First-principles data

Calculations on O-site S (SO) in bixbyite indium oxide (Ia$\bar{3}$) (charge +1, spin 1/2, about C1 symmetry) with PBEsol on HSE06 geometries (remark: this charge is never the stable one) yield a N↑ − N↓ summed over all In atoms of 0.03 electrons, a N↑ − N↓ summed over all O atoms of 0.58 electrons and a N↑ − N↓ summed over all S atoms of 0.39 electrons.